Simulation summary

According to r2SCAN+rVV10, Hf2Ti5N7 (space group C2/m, No. 12) (ordering with C2/m symmetry, 48% of pairs unlike) (remark: doubtful: it includes the strain energy of another functional's geometry) has an energy relative to the C2/m order with 52% unlike pairs of -1.662 meV/atom.